First-principles data

Compound	Symmetry	Method	Mean atomic volume [Å^3/atom]
VSnSSe3	Cm	r2SCAN+D3(BJ)	22.8
Rb2MgCl4	I4/mmm	vdW-DF-cx	28.4
CaI2 (calcium iodide)	P-62m	r2SCAN+D3(BJ)-ATM	34.4
Al4PAsSb2	Amm2	HSE03	25.4
NaAuBaTeSe	P2	MACE-MPA-0 (machine-learned potential)	34.0
CdZn2Te3	C222_1	r2SCAN	30.7
BaCa3ZnTe5	Cm	PBEsol	32.1
SrPd	Cmcm	r2SCAN+D3(BJ)	26.4
Ba2Ca4Se5S	C2	r2SCAN	29.3
NbMoSi4C6	P3m1	PBEsol	11.3
TaPd	P4/nmm	PET-OMAD-S (machine-learned potential)	16.1
ZrMoSe3Te	P3m1	rVV10	24.6